First-principles data

KBaBi(BO3)2 (C2/m); r²SCAN+rVV10; formation energy -2.44 eV per atom
Ca2Co3O8 (R-3m, #166); r²SCAN+U; mass density 4.40 g/cm^3; decomposition energy (negative if stable) 61 meV/atom
N16O9WZr15 (R3, #146), (10-10) surface; DFT (r2SCAN); surface energy γ 1.72 J/m²
Ba7MnMo7NaO32 (P-4, #81); r²SCAN+rVV10; volume per atom 16.1 Å³/atom
ordered Mg0.25Hg0.75S (I-42m, #121); DFT (r2SCAN); hydrogenic donor ionization energy ED 5.6 meV; orbit radius of a donor electron in the hydrogenic model 76.3 Å; static dielectric constant for point-charge screening 16.8
CsTe4Y3 (R-3m, #166), (0001) surface; r²SCAN+rVV10; work function 1.77 eV
Cd3S2Cl2 (R-3m); hybrid DFT (HSE06); calculated band gap Eg 2.29 eV
NaCaMgHfCo3Si3 (P4/nmm); r²SCAN+rVV10; volume per atom 17.8 Å³/atom